compound & symmetry & system & theory & remark & result \\
\hline
rhombohedral As1 Ga2 N1 & R3m & at p = 3 GPa & DFT (PBEsol) & - & ρ$_{ab}$ (phonon-limited, 300 K) 36.59 μΩ cm; phonon-induced electrical resistivity in the c direction at 300 K 78.56 μΩ cm; λ 0.264; electronic mean free path ℓ at 300 K 11.61 nm \\
tetragonal Ga1 O4 Zn3 & I-42m & - & DFT (PBEsol) & - & ρ$_{ab}$ (phonon-limited, 300 K) 17.36 μΩ cm; phonon-induced electrical resistivity in the c direction at 300 K 18.25 μΩ cm; λ 0.272; electronic mean free path ℓ at 300 K 15.65 nm \\
Hf2PdSb3 & P-4m2 & - & DFT (PBEsol) & - & ρ$_{ab}$ (phonon-limited, 300 K) 29.57 μΩ cm; phonon-induced electrical resistivity in the c direction at 300 K 185.8 μΩ cm; λ 0.549; electronic mean free path ℓ at 300 K 5.314 nm \\
tetragonal Cu2 Sc1 Y1 & P4/mmm & - & r2SCAN meta-GGA & - & ρ$_{ab}$ (phonon-limited, 300 K) 21.65 μΩ cm; phonon-induced electrical resistivity in the c direction at 300 K 28.90 μΩ cm; λ 0.433; electronic mean free path ℓ at 300 K 5.071 nm \\
tetragonal Ag1 Hf1 Mg4 & P4/mmm & - & DFT (PBEsol) & doubtful & ρ$_{ab}$ (phonon-limited, 300 K) 12.29 μΩ cm; phonon-induced electrical resistivity in the c direction at 300 K 26.94 μΩ cm; λ 0.346; electronic mean free path ℓ at 300 K 8.642 nm \\
rhombohedral Ba1 Rh1 Zn2 & R3m & lattice parameters set to BaRhCu$_2$ values & DFT (PBEsol) & - & ρ$_{ab}$ (phonon-limited, 300 K) 30.83 μΩ cm; phonon-induced electrical resistivity in the c direction at 300 K 88.91 μΩ cm; λ 0.478; electronic mean free path ℓ at 300 K 5.565 nm \\
hexagonal Sc3 Y1 & P6$_3$/mmc & - & DFT (PBEsol) & - & ρ$_{ab}$ (phonon-limited, 300 K) 113.4 μΩ cm; phonon-induced electrical resistivity in the c direction at 300 K 29.86 μΩ cm; λ 0.585; electronic mean free path ℓ at 300 K 1.806 nm \\
trigonal C6 Hf1 Nb3 Ta2 & P3m1 & - & r2SCAN meta-GGA & - & ρ$_{ab}$ (phonon-limited, 300 K) 29.87 μΩ cm; phonon-induced electrical resistivity in the c direction at 300 K 35.75 μΩ cm; λ 0.872; electronic mean free path ℓ at 300 K 3.431 nm \\
hexagonal Al1 Mg1 Zn1 & P-62m & - & r2SCAN meta-GGA & - & ρ$_{ab}$ (phonon-limited, 300 K) 8.784 μΩ cm; phonon-induced electrical resistivity in the c direction at 300 K 7.152 μΩ cm; λ 0.354; electronic mean free path ℓ at 300 K 14.48 nm \\
trigonal Ca1 Ge2 Mg1 Rh2 & P-3m1 & - & r2SCAN meta-GGA & - & ρ$_{ab}$ (phonon-limited, 300 K) 15.30 μΩ cm; phonon-induced electrical resistivity in the c direction at 300 K 57.76 μΩ cm; λ 0.441; electronic mean free path ℓ at 300 K 7.233 nm \\
tetragonal Pt1 Rh3 & P4/mmm & - & r2SCAN meta-GGA & - & ρ$_{ab}$ (phonon-limited, 300 K) 6.580 μΩ cm; phonon-induced electrical resistivity in the c direction at 300 K 7.747 μΩ cm; λ 0.396; electronic mean free path ℓ at 300 K 6.787 nm \\
hexagonal Cu5 Pd1 & P-62m & - & DFT (PBEsol) & - & ρ$_{ab}$ (phonon-limited, 300 K) 2.673 μΩ cm; phonon-induced electrical resistivity in the c direction at 300 K 3.382 μΩ cm; λ 0.144; electronic mean free path ℓ at 300 K 29.02 nm \\
LaAuGa3 & I4mm & - & r2SCAN meta-GGA & - & ρ$_{ab}$ (phonon-limited, 300 K) 20.98 μΩ cm; phonon-induced electrical resistivity in the c direction at 300 K 24.50 μΩ cm; λ 0.353; electronic mean free path ℓ at 300 K 10.77 nm \\
tetragonal Ge1 Si3 Ti1 W1 & P4/mmm & - & r2SCAN meta-GGA & - & ρ$_{ab}$ (phonon-limited, 300 K) 18.48 μΩ cm; phonon-induced electrical resistivity in the c direction at 300 K 30.65 μΩ cm; λ 0.404; electronic mean free path ℓ at 300 K 8.802 nm \\
hexagonal In1 S2 Ta1 & P-6m2 & - & DFT (PBEsol) & doubtful: two programs disagree under PBEsol & ρ$_{ab}$ (phonon-limited, 300 K) 37.49 μΩ cm; phonon-induced electrical resistivity in the c direction at 300 K 41.81 μΩ cm; λ 0.451 \\
tetragonal Ag3 Sc1 Sr2 & P4/mmm & - & r2SCAN meta-GGA & - & ρ$_{ab}$ (phonon-limited, 300 K) 21.85 μΩ cm; phonon-induced electrical resistivity in the c direction at 300 K 40.90 μΩ cm; λ 0.388; electronic mean free path ℓ at 300 K 5.789 nm \\
tetragonal Au1 Ir2 Y3 & P4/mmm & - & DFT (PBEsol) & - & ρ$_{ab}$ (phonon-limited, 300 K) 13.27 μΩ cm; phonon-induced electrical resistivity in the c direction at 300 K 14.27 μΩ cm; electronic mean free path ℓ at 300 K 10.72 nm \\
tetragonal ordered Mg$_{0.5}$Zn$_{0.5}$Au & P4/mmm & - & r2SCAN meta-GGA & - & ρ$_{ab}$ (phonon-limited, 300 K) 8.029 μΩ cm; phonon-induced electrical resistivity in the c direction at 300 K 8.043 μΩ cm; λ 0.509; electronic mean free path ℓ at 300 K 12.19 nm \\
ScHfAl & P4/nmm & on the lattice of ScHfSn & DFT (PBEsol) & - & ρ$_{ab}$ (phonon-limited, 300 K) 55.47 μΩ cm; phonon-induced electrical resistivity in the c direction at 300 K 113.6 μΩ cm; λ 0.461; electronic mean free path ℓ at 300 K 3.070 nm \\
tetragonal Hf2 Ru1 Zr1 & P4mm & lattice parameters set to ZrTa$_2$Ru values & r2SCAN meta-GGA & - & ρ$_{ab}$ (phonon-limited, 300 K) 27.10 μΩ cm; phonon-induced electrical resistivity in the c direction at 300 K 44.27 μΩ cm; λ 0.794; electronic mean free path ℓ at 300 K 3.059 nm \\
trigonal Al10 Nb1 W1 & P312 & - & r2SCAN meta-GGA & - & ρ$_{ab}$ (phonon-limited, 300 K) 16.76 μΩ cm; phonon-induced electrical resistivity in the c direction at 300 K 30.28 μΩ cm; λ 0.205; electronic mean free path ℓ at 300 K 15.69 nm \\
tetragonal Mo4 Ta1 & I4/mmm & - & r2SCAN meta-GGA & - & ρ$_{ab}$ (phonon-limited, 300 K) 4.742 μΩ cm; phonon-induced electrical resistivity in the c direction at 300 K 5.739 μΩ cm; λ 0.218; electronic mean free path ℓ at 300 K 22.20 nm \\
Ti4CuAlN2 & P-6m2 & - & r2SCAN meta-GGA & - & ρ$_{ab}$ (phonon-limited, 300 K) 38.11 μΩ cm; phonon-induced electrical resistivity in the c direction at 300 K 92.50 μΩ cm; λ 0.523; electronic mean free path ℓ at 300 K 4.038 nm \\
HfAl2Si & I-4m2 & - & r2SCAN meta-GGA & - & ρ$_{ab}$ (phonon-limited, 300 K) 18.92 μΩ cm; phonon-induced electrical resistivity in the c direction at 300 K 28.77 μΩ cm; λ 0.237; electronic mean free path ℓ at 300 K 12.82 nm \\